Calculated properties

Formula; Space group; System; Method; Remark; Conduction-band effective mass [m_e]
Al₂MgS₄; R3̄m, #166; -; HSEsol; -; 0.44
Mg3Zn3S2Se4; P3m1; at 2 GPa; r2SCAN; -; 0.19
InSb₃S₃Te₃; Pm, #6; -; r2SCAN+D3(BJ); doubtful: the gap is so narrow that the bands may be inverted; 0.31
cyclohexaselenium (Se); -; -; rev-vdW-DF2; -; 0.26
ZrLi₂Rb₂S₄; C222, #21; -; PBEsol; -; 1.18
CsBrCl₂; P6₃/mmc, #194; +1% biaxial strain in the (0001) plane; GLLB-SC; -; 2.10
AgKC₂N₂; R3̄m, #166; -; PBEsol; -; 0.82
MgZnHg2Te4; I-42m; -; MGGAC; -; 0.14
PbSnO3; P4mm; -; optB86b-vdW; -; 0.26
SnSe; P2₁/m, #11; -; r2SCAN-L; -; 0.26
Hg2Mg5S4Se3; R3m; -; PBEsol; -; 0.11
CoBaAgH₆; F4̄3m, #216; -; WC; -; 0.94